{"formula": "CaNb2Ru3", "sg": "P4/mmm", "case": "Ir substituting for Ru (14-fold site), 1 in 12", "xc": "AM05", "remark": "doubtful: it includes the strain energy of another functional's geometry", "substitution energy [eV]": -0.04}
{"formula": "Cu6Ni5Rh", "sg": "P2/m", "case": "Fe_Ni (next to 8 Cu and 4 Ni), 1 in 10", "xc": "LDA", "remark": "doubtful: it includes the strain energy of another functional's geometry", "substitution energy [eV]": 0.12}
{"formula": "Y3La5Sb8", "sg": "R-3m", "case": "Sc_Y, 1 in 6", "xc": "r²SCAN-L", "remark": "doubtful: it includes the strain energy of another functional's geometry", "substitution energy [eV]": 0.78}
{"formula": "Zn3BeTe4", "sg": "P-4m2", "case": "Sb_Te (next to 2 Be and 2 Zn), 1 in 16", "xc": "LDA", "remark": "doubtful: it includes the strain energy of another functional's geometry", "substitution energy [eV]": 1.41}
{"formula": "Al2Ga3In3As8", "sg": "Cm", "case": "Si_Al (site 1 of 2), 1 in 6", "xc": "SevenNet-0 (machine-learned potential)", "substitution energy [eV]": 1.05}
{"formula": "CdHgZnS3", "sg": "P1", "case": "Li substituting for Zn, 1 in 4", "xc": "rev-vdW-DF2", "substitution energy [eV]": -0.16}
{"formula": "CdMgCs2P2", "sg": "P-4m2", "case": "Ag_Cd, 1 in 8", "xc": "r2SCAN", "substitution energy [eV]": 1.25}
{"formula": "Al4Ga3P4As3", "sg": "R3m", "case": "Sb_P (site 2 of 4), 1 in 12", "xc": "LDA", "remark": "doubtful: it includes the strain energy of another functional's geometry", "substitution energy [eV]": 0.86}
{"formula": "Cd3Mg3S5Se", "sg": "Pm", "case": "Al_Mg (site 3 of 3), 1 in 6", "xc": "MACE-MPA-0 (machine-learned potential)", "substitution energy [eV]": 1.32}
{"formula": "ordered GeS0.375Se0.625", "sg": "Pm", "case": "Sb_S (site 2 of 3), 1 in 6", "xc": "PET-OMat-S (machine-learned potential)", "remark": "doubtful: it includes the strain energy of another functional's geometry", "substitution energy [eV]": 1.22}
{"formula": "Ga2NAs", "sg": "Pm", "case": "C_N (site 3 of 3), 1 in 6", "xc": "SevenNet-0 (machine-learned potential)", "remark": "doubtful: the reference from which the result counts may be unsound", "substitution energy [eV]": 1.38}
{"formula": "HfTa4C5", "sg": "I4/m", "case": "B substituting for C (next to 2 Hf and 4 Ta), 1 in 15", "xc": "HSE06", "remark": "doubtful: it includes the strain energy of another functional's geometry", "substitution energy [eV]": 0.30}
{"formula": "LaCo3CuC", "sg": "P6/mmm", "case": "Ge substituting for C, 1 in 6", "xc": "SCAN+rVV10", "remark": "doubtful: it includes the strain energy of another functional's geometry", "substitution energy [eV]": 1.43}
{"formula": "Al6C3N2", "sg": "R-3m", "case": "Mo_Al (next to 3 C), 1 in 18", "xc": "r2SCAN", "remark": "doubtful", "substitution energy [eV]": 3.04}
{"formula": "InPd2S3", "sg": "P-3m1", "case": "P_S, 1 in 18", "xc": "r2SCAN", "substitution energy [eV]": 0.30}
{"formula": "CdZn3SeTe3", "sg": "R3m", "case": "Ga substituting for Cd, 1 in 4", "xc": "BEEF-vdW", "substitution energy [eV]": 0.82}
{"formula": "Ca3MgPd8", "sg": "R3m", "case": "Cd substituting for Ca (next to 3 Ca, 1 Mg and 12 Pd), 1 in 12", "xc": "r2SCAN", "substitution energy [eV]": 1.30}
{"formula": "Bi3SeS3", "sg": "P21/m", "case": "Cl substituting for Se, 1 in 4", "xc": "LDA", "remark": "doubtful", "substitution energy [eV]": -0.61}
{"formula": "Pt3In7", "sg": "Im-3m", "case": "Bi substituting for In (4-fold site), 1 in 28", "xc": "HSE06", "substitution energy [eV]": 0.89}
{"formula": "SnZnCu2S4", "sg": "P-42c", "case": "Al_Sn, 1 in 4", "xc": "PET-MAD-S 1.6+D3(BJ) (machine-learned potential)", "substitution energy [eV]": -2.00}
{"formula": "In8SeS7", "sg": "Pm", "case": "As substituting for S (site 4 of 7), 1 in 14", "xc": "PBEsol", "remark": "doubtful: it relaxed to a cell whose proportions differ from the given one's by over 8%", "substitution energy [eV]": 1.60}
{"formula": "ZnAg2SiO4", "sg": "Pc", "case": "Se_Zn, 1 in 4", "xc": "HSE06", "remark": "doubtful: it includes the strain energy of another functional's geometry", "substitution energy [eV]": 4.27}
{"formula": "Sn5Pd2Mg4", "sg": "P2/m", "case": "Sb_Sn (site 2 of 3), 1 in 15", "xc": "MS2", "remark": "doubtful: it includes the strain energy of another functional's geometry", "substitution energy [eV]": 0.07}
{"formula": "SnPSe3", "sg": "P21/c", "case": "S_Se (site 2 of 3), 1 in 24", "xc": "PBEsol", "substitution energy [eV]": -0.20}